[r2SCAN] LuTa3O9 (Pnma): ε(0) = 39.6
[PBEsol] Cs3RbF4 (Im-3m): calculated energy band gap = 6.05 eV
[optPBE-vdW] BaNdPt4 (F-43m): formation energy per atom = -0.92 eV atom⁻¹
[LDA] BaCaTe2 (P4/mmm), in the unit cell of BaSrTe2: modulus of rigidity (Hill average) = 19.52 GPa, VRH-averaged elastic modulus E = 48.26 GPa, C11 = 55.18 GPa, C12 = 27.27 GPa, C13 = 9.09 GPa
[HSE06+D3] Hf2Zr2S5Se3 (Pm): calculated energy band gap = 1.17 eV
[PBEsol] La2Ta2C3 (C2/m): average volume per atom = 17.0 Å^3/atom
[PBEsol] CsLi3Ta4O12 (Im-3): m_e* = 0.48 m_e
[HISS+SOC] Ca3In2As4 (C2/m): calculated smallest valence-to-conduction band gap at the same k-point = 1.303 eV
[SevenNet-0 (machine-learned potential)] TiRu2Ni (I-4m2): C44 = 50.61 GPa, ν_H = 0.425, longitudinal acoustic velocity (polycrystalline average) = 5.235 km s⁻¹, polycrystalline transverse sound velocity = 1.889 km s⁻¹, Θ_D (elastic) = 268.4 K
[RPA@r2SCAN] Al2Ga2N3As (P3m1): formation energy per atom = -0.61 eV atom⁻¹
[MACE-MPA-0 (machine-learned potential)] MgHg4S4Te (I-4m2): average volume per atom = 28.1 Å^3/atom
[PBEsol+DMFT] W2CrRuN4 (P3m1): maximum PM-phase persistent d-shell moment = 0.376 Bohr magnetons, largest instantaneous d-shell moment m_inst = 1.973 Bohr magnetons, quasiparticle mass renormalization = 1.272
[PBEsol] CoTi2Te4 (C2/m): density of states N(E) averaged over approximately E_F ± 0.2 eV = 0.712 states/eV per atom
[MACE-MPA-0 (machine-learned potential)] MgPbSnSe3 (P3m1), in the unit cell of MgPbSnS3: C44 = 54.21 GPa, ν_H = 0.349, longitudinal acoustic velocity (polycrystalline average) = 4.106 km s⁻¹, polycrystalline transverse sound velocity = 1.980 km s⁻¹, Θ_D (elastic) = 231.7 K
[PBEsol] Ti6RuTeSe (P-62c): average volume per atom = 16.5 Å^3/atom
[r2SCAN] C8H2I4O4 (C2/m), under 4.5 GPa pressure: m_e* = 0.99 m_e
[HSEsol] MgAgCd2Te4 (Ama2): average volume per atom = 32.7 Å^3/atom
[r2SCAN] Ga2HfO5 (Cmcm): mass density = 6.910 g/cc, nearest-neighbor distance averaged over all atoms = 1.931 Å, lattice parameter a = 3.700 Å, b = 9.926 Å, c-axis length = 10.42 Å, ⟨d⟩ from the Hf site to its 6 NNs = 2.079 Å
[optB88-vdW] Ge3Se (Cmcm) (remark: doubtful: it includes the strain energy of another functional's geometry): formation energy per atom = 0.20 eV atom⁻¹
[PBEsol] HfNi2Zn (P4/mmm) (remark: without LO-TO splitting): ω_max(Γ) = 217 cm-1
[HSE06] Co4CuSe8 (F-43m): density of states N(E) averaged over approximately E_F ± 0.4 eV = 0.308 states/eV per atom
[r2SCAN] Ti5N4 (R-3m): mass density = 5.190 g/cc, nearest-neighbor distance averaged over all atoms = 2.094 Å, lattice parameter a = 3.001 Å, c-axis length = 36.35 Å, Ti-site bond distance averaged over the first neighbor shell = 2.110 Å
[r2SCAN] Sc2VAsO8 (I-4): calculated smallest valence-to-conduction band gap at the same k-point = 2.975 eV
[PBEsol] TiNi2Pd2Cu3 (P4mm), in the unit cell of MnNi2Pd2Cu3: density of states N(E) averaged over approximately E_F ± 0.2 eV = 0.316 states/eV per atom
[LDA] SrCa2Cr3Ni3P6 (F222), under 9 GPa pressure: calculated energy band gap = 0.00 eV
[SevenNet-l3i5 (machine-learned potential)] Mn3Co4Sn (P4/mmm): lowest optical-branch frequency at the BZ center (negative for an imaginary mode) = 97.20 cm-1
[HSE06] BaSrGeS4 (P2_1/m), under uniaxial strain of -0.8% in the [100] direction: first-shell S bond distance (max.) = 2.211 Å, mean transverse normal strain = 0.199 %
[LDA] Bi2RuNiO6 (P4/mmm): magnetic moment per atom = 0.23 μB/atom
[r2SCAN] B4N2PAs (Cm): hole effective mass m_h* harmonically averaged over directions = 0.276 m_e
[HSE06@PBE] H3GaNF3 (Aem2): calculated smallest valence-to-conduction band gap at the same k-point = 7.640 eV
[EAM (force field)] Co3Ni (P4/mmm): modulus of rigidity (Hill average) = 66.65 GPa, VRH-averaged elastic modulus E = 177.7 GPa, ν_H = 0.333, longitudinal acoustic velocity (polycrystalline average) = 5.500 km s⁻¹, polycrystalline transverse sound velocity = 2.751 km s⁻¹, Θ_D (elastic) = 411.9 K
[PBEsol] Cs3Cl2Br (P-3m1): average volume per atom = 42.8 Å^3/atom